Calculated properties

[DFT-LDA] orthorhombic Sb2Se3 in Pnma, sheet, 1 layer: theoretical band gap = 0.7 eV [lab value: bulk Sb2Se3 (Pnma): band gap = 1.2 eV (300 K)]